Q: What does r2SCAN meta-GGA give for Y<sub>4</sub>SiN<sub>3</sub> (P6<sub>3</sub>/mmc)?
A: The mean Bader basin volume V<sub>Bader</sub> of Y is 13.9 Å³, the mean Bader basin volume V<sub>Bader</sub> of Si is 29.5 Å³ and the mean Bader basin volume V<sub>Bader</sub> of N is 16.4 Å³.

Task: estimate the r2SCAN meta-GGA result for Cu<sub>4</sub>(NH<sub>3</sub>)(CN<sub>2</sub>)<sub>2</sub> (P6<sub>3</sub>mc).
Answer: first-order pressure coefficient of the electronic gap -53.9 meV/GPa, calculated ∂E<sub>g</sub>/∂(ln V) 2.37 eV, calculated hydrostatic deformation potential of the lowest direct gap (dE/d ln V) 2.73 eV and B 44.0 GPa

Task: estimate the r2SCAN meta-GGA result for VCoAl2 (P4/mmm).
Answer: bulk modulus B<sub>0</sub> 158 GPa

Task: estimate the r2SCAN meta-GGA result for ErCd<sub>3</sub> (Cmcm).
Answer: intraband plasma frequency 4.83 eV, √⟨v_F²⟩ 7.05 ×10⁵ m/s, ρ·λ 15.8 ×10⁻¹⁶ Ω m², minimum plasma energy ħω_p 3.97 eV, Drude plasma energy (maximum over directions) 5.57 eV and ρλ product along the best axis 11.5 ×10⁻¹⁶ Ω m²

Task: estimate the r2SCAN meta-GGA result for Y2RuIn (P4/mmm).
Answer: interband contribution to ε<sub>2</sub> at 0.5 eV 26, interband contribution to ε<sub>2</sub> at 0.75 eV 22, interband contribution to ε<sub>2</sub> at 1 eV 23, interband contribution to ε<sub>2</sub> at 1.25 eV 27, interband contribution to ε<sub>2</sub> at 1.5 eV 25 and interband contribution to ε<sub>2</sub> at 2 eV 18

Task: estimate the r2SCAN meta-GGA result for soddyite (U<sub>2</sub>SiO<sub>8</sub>·2H<sub>2</sub>O).
Answer: shear modulus of elasticity 29.9 GPa, Young modulus 77.1 GPa, Poisson ratio 0.29, density ρ 5.13 g cm⁻³, B 59.6 GPa and universal anisotropic index 0.56
Experimentally, U2SiO8·2H2O (Fddd) has a density of 5.088 g/cm³ (soddyite, from X-ray cell).

Q: What does r2SCAN+rVV10 shifted to the HSE06 gap give for K<sub>2</sub>Ta<sub>3</sub>Cl<sub>9</sub> (C2/m)?
A: The n(589 nm) at 15° from the a axis is 3.49, the index of refraction for b-polarized light (589 nm) is 3.51 and the RI at 589 nm (11° from the c axis) is 3.95.

Q: What does r2SCAN meta-GGA give for U<sub>2</sub>RuGa<sub>8</sub> (P4/mmm)?
A: The E<sub>f</sub> is -0.43 eV/atom.

Task: estimate the r2SCAN+rVV10 result for BiHgTeI (P3m1).
Answer: mean Bader basin volume V<sub>Bader</sub> of Bi 26.4 Å³, mean Bader basin volume V<sub>Bader</sub> of Hg 46.1 Å³, mean Bader basin volume V<sub>Bader</sub> of Te 39.6 Å³ and mean Bader basin volume V<sub>Bader</sub> of I 47.6 Å³

Q: What does r2SCAN meta-GGA give for K3Li2AlF9 (P-3m1)?
A: The width of the hyperbolic frequency range is 0.59 eV and the mean ε2 over 800–2500 nm (interband only, no Drude term) is 1.7.

Q: What does r2SCAN meta-GGA give for V2RhPt (P4/mmm)?
A: The interband contribution to ε<sub>2</sub> at 0.5 eV is 39, the interband contribution to ε<sub>2</sub> at 0.75 eV is 35, the interband contribution to ε<sub>2</sub> at 1 eV is 28, the interband contribution to ε<sub>2</sub> at 1.25 eV is 27, the interband contribution to ε<sub>2</sub> at 1.5 eV is 37 and the interband contribution to ε<sub>2</sub> at 2 eV is 42.

Task: estimate the r2SCAN shifted to the HSE06 gap result for Sr<sub>2</sub>AlOsO<sub>6</sub> (Fm-3m).
Answer: direct contribution to the absorption coefficient at 589 nm 0.00 per μm and ideal PCE at 0.5 μm absorber thickness (direct transitions only) 6.8 %

Q: What does r2SCAN meta-GGA give for IrPd (Pmmn)?
A: The second-order elastic constant C<sub>11</sub> is 464 GPa, the second-order elastic constant C<sub>12</sub> is 232 GPa, the second-order elastic constant C<sub>13</sub> is 150 GPa, the second-order elastic constant C<sub>22</sub> is 403 GPa, the second-order elastic constant C<sub>23</sub> is 195 GPa and the second-order elastic constant C<sub>33</sub> is 393 GPa.

Task: estimate the r2SCAN meta-GGA result for ordered Zr<sub>2.5</sub>Ti<sub>0.5</sub>Pd<sub>2</sub> (P4/mmm).
Answer: saturation magnetic polarisation J<sub>s</sub> 0.054 T and spin polarization P at the Fermi energy -6 %

Task: estimate the HSE06 hybrid DFT result for InSb<sub>3</sub>F<sub>18</sub> (P-3c1).
Answer: calculated band gap 6.15 eV

Task: estimate the r2SCAN meta-GGA result for Ho4Ni13C4 (Cmmm).
Answer: average QTAIM charge of Ho 1.62 e, average QTAIM charge of Ni -0.20 e and average QTAIM charge of C -0.98 e